Computed values

[r2SCAN-D4//ωB97X-D3(BJ)] gaseous ZrCl3(NC4H8), name: trichloro(pyrrolidino)zirconium (remark: not checked against measurements): IP_vert = 8.77 eV, ionization energy (adiabatic) = 8.00 eV, vertical electron affinity = 0.37 eV, adiabatic EA = 0.98 eV, anion vertical detachment energy = 1.52 eV
[B2GP-PLYP-D3(BJ)//ωB97X-D3(BJ)] gaseous Si5H12, name: neopentasilane: IP_vert = 9.71 eV, ionization energy (adiabatic) = 8.79 eV
[CCSD(T)//ωB97X-D3(BJ)] gaseous MoO(OEt), name: ethoxooxomolybdenum (remark: not checked against measurements): IP_vert = 7.71 eV, ionization energy (adiabatic) = 7.62 eV, vertical electron affinity = 0.92 eV, adiabatic EA = 1.02 eV, anion vertical detachment energy = 1.01 eV
[r2SCAN-D4//ωB97X-D3(BJ)] gaseous ScH(vinyl)2, name: hydridodivinylscandium (remark: not checked against measurements): IP_vert = 8.65 eV, ionization energy (adiabatic, cation rearranged) = 5.64 eV, vertical electron affinity = 0.33 eV, adiabatic electron affinity (rearranged anion) = 0.45 eV, VDE (rearranged anion) = 0.85 eV
[B2GP-PLYP-D3(BJ)//ωB97X-D3(BJ)] gaseous In(OH)2, name: dihydroxoindium (remark: not checked against measurements): IP_vert = 8.55 eV, ionization energy (adiabatic) = 7.71 eV, vertical electron affinity = 1.93 eV, adiabatic EA = 2.42 eV, anion vertical detachment energy = 2.75 eV
[B2GP-PLYP-D3(BJ)//ωB97X-D3(BJ)] gaseous ZnCl(NH2), name: amidochlorozinc (remark: not checked against measurements): IP_vert = 9.78 eV, ionization energy (adiabatic) = 9.37 eV, adiabatic EA = 0.40 eV, anion vertical detachment energy = 1.59 eV
[B2GP-PLYP-D3(BJ)//ωB97X-D3(BJ)] gaseous GaCl2(NEt2), name: dichloro(diethylamido)gallium: IP_vert = 8.61 eV
[PBE0-D3(BJ)//ωB97X-D3(BJ)] gaseous AsH2(OiPr), name: isopropoxyarsine (remark: not checked against measurements): IP_vert = 9.71 eV
[ωB97M-V//ωB97X-D3(BJ)] gaseous Se(SiH3)2, name: bis(silyl)selenium (remark: not checked against measurements): IP_vert = 9.12 eV, ionization energy (adiabatic) = 8.75 eV
[ωB97M-V//ωB97X-D3(BJ)] gaseous GeCl4(py), name: tetrachloro(pyridine)germanium (remark: not checked against measurements): IP_vert = 10.25 eV, vertical electron affinity = 0.27 eV, adiabatic electron affinity (anion is a weakly bound complex of fragments) = 2.10 eV, vertical detachment energy of the anion (weakly bound fragments) = 3.88 eV
[CCSD(T)//ωB97X-D3(BJ)] gaseous InCl3(OH2), name: aquatrichloroindium (remark: not checked against measurements): IP_vert = 11.43 eV, ionization energy (adiabatic) = 10.42 eV, vertical electron affinity = 0.56 eV, adiabatic electron affinity (anion is a weakly bound complex of fragments) = 1.99 eV, vertical detachment energy of the anion (weakly bound fragments) = 3.85 eV
[PBE0-D3(BJ)//ωB97X-D3(BJ)] gaseous C2N2, name: cyanogen: IP_vert = 13.26 eV, ionization energy (adiabatic) = 13.02 eV
[PBE0-D3(BJ)//ωB97X-D3(BJ)] gaseous Sc(NH2), name: amidoscandium (remark: not checked against measurements; not a one-electron transition, so may not be a spectrum's first strong band): IP_vert = 5.95 eV
[CCSD(T)//ωB97X-D3(BJ)] gaseous S(OH)2, name: dihydroxosulfur (remark: not checked against measurements): IP_vert = 9.39 eV, ionization energy (adiabatic) = 8.88 eV
[B2GP-PLYP-D3(BJ)//ωB97X-D3(BJ)] gaseous Ti(NMe2)2, name: bis(dimethylamido)titanium (remark: not checked against measurements): IP_vert = 5.73 eV, ionization energy (adiabatic) = 5.66 eV, vertical electron affinity = 0.09 eV
[CCSD(T)//ωB97X-D3(BJ)] gaseous nBuSH, name: 1-butanethiol: IP_vert = 9.19 eV, ionization energy (adiabatic) = 9.06 eV
[B2GP-PLYP-D3(BJ)//ωB97X-D3(BJ)] gaseous Ni(PH3), name: (phosphine)nickel (remark: not checked against measurements; the double hybrid and the other functionals disagree): IP_vert = 7.37 eV, adiabatic EA = -0.83 eV
[B2GP-PLYP-D3(BJ)//ωB97X-D3(BJ)] gaseous Y(SH), name: (sulfanyl)yttrium (remark: not checked against measurements): IP_vert = 6.34 eV, ionization energy (adiabatic) = 6.33 eV, vertical electron affinity = 0.40 eV
[PBE0-D3(BJ)//ωB97X-D3(BJ)] gaseous Ta(NtBu)(OH)2, name: (tert-butylimido)dihydroxotantalum (remark: not checked against measurements): IP_vert = 7.44 eV, ionization energy (adiabatic) = 6.84 eV, vertical electron affinity = 0.68 eV, adiabatic EA = 0.78 eV, anion vertical detachment energy = 0.85 eV
[ωB97M-V//ωB97X-D3(BJ)] gaseous MnO2Cl, name: chlorodioxomanganese (remark: not checked against measurements; the double hybrid and the other functionals disagree; a ground state's spin is unsure; spin-contaminated): IP_vert = 11.41 eV, ionization energy (adiabatic) = 11.19 eV
[ωB97M-V//ωB97X-D3(BJ)] gaseous AsMe2(NHMe), name: dimethyl(methylamino)arsine (remark: not checked against measurements): IP_vert = 8.57 eV, ionization energy (adiabatic) = 7.57 eV
[PBE0-D3(BJ)//ωB97X-D3(BJ)] gaseous Ru(EtCp)Me, name: (ethylcyclopentadienyl)(methyl)ruthenium (remark: not checked against measurements): IP_vert = 6.96 eV, ionization energy (adiabatic) = 6.66 eV, vertical electron affinity = 0.16 eV
[ωB97M-V//ωB97X-D3(BJ)] gaseous MeCN, name: acetonitrile: IP_vert = 12.27 eV, ionization energy (adiabatic) = 11.86 eV
[ωB97M-V//ωB97X-D3(BJ)] gaseous GaFCl, name: chlorofluorogallium (remark: not checked against measurements): IP_vert = 9.82 eV, ionization energy (adiabatic) = 8.63 eV, vertical electron affinity = 2.44 eV, adiabatic EA = 3.04 eV, anion vertical detachment energy = 3.56 eV
[PBE0-D3(BJ)//ωB97X-D3(BJ)] gaseous Ti(OMe)2, name: dimethoxotitanium (remark: not checked against measurements): IP_vert = 6.55 eV, ionization energy (adiabatic) = 6.38 eV, vertical electron affinity = 0.33 eV, adiabatic EA = 0.39 eV, anion vertical detachment energy = 0.38 eV
[CCSD(T)//ωB97X-D3(BJ)] gaseous InMe2(GeH3), name: (germyl)dimethylindium (remark: not checked against measurements): IP_vert = 8.83 eV, ionization energy (adiabatic) = 7.93 eV, vertical electron affinity = 0.14 eV, adiabatic EA = 0.75 eV, anion vertical detachment energy = 1.48 eV
[ωB97M-V//ωB97X-D3(BJ)] gaseous Rh(thd)(CO)2, name: dicarbonyl(2,2,6,6-tetramethyl-3,5-heptanedionato)rhodium (remark: not checked against measurements): IP_vert = 8.15 eV, ionization energy (adiabatic) = 7.82 eV, adiabatic EA = 0.60 eV, anion vertical detachment energy = 1.74 eV
[r2SCAN-D4//ωB97X-D3(BJ)] gaseous Ta(NMe2)5, name: pentakis(dimethylamido)tantalum (PDMAT) (remark: not checked against measurements): IP_vert = 6.39 eV, ionization energy (adiabatic) = 5.96 eV
[PBE0-D3(BJ)//ωB97X-D3(BJ)] gaseous SiF3(NH3), name: amminetrifluorosilicon (remark: not checked against measurements): IP_vert = 8.29 eV, ionization energy (adiabatic) = 5.60 eV, vertical electron affinity = 0.58 eV, adiabatic electron affinity (anion is a weakly bound complex of fragments) = 2.07 eV, vertical detachment energy of the anion (weakly bound fragments) = 3.39 eV
[ωB97M-V//ωB97X-D3(BJ)] gaseous WCp(CO)(NO), name: carbonyl(cyclopentadienyl)(nitrosyl)tungsten (remark: not checked against measurements; the double hybrid and the other functionals disagree; a ground state's spin is unsure): IP_vert = 7.16 eV, ionization energy (adiabatic) = 6.97 eV
[r2SCAN-D4//ωB97X-D3(BJ)] gaseous MoClBr3, name: tribromochloromolybdenum (remark: not checked against measurements): IP_vert = 8.33 eV, ionization energy (adiabatic) = 8.31 eV, vertical electron affinity = 1.89 eV, adiabatic EA = 2.61 eV, anion vertical detachment energy = 3.15 eV
[ωB97M-V//ωB97X-D3(BJ)] gaseous Hf(NCO), name: (isocyanato)hafnium (remark: not checked against measurements; spin-contaminated): IP_vert = 6.95 eV, ionization energy (adiabatic) = 6.70 eV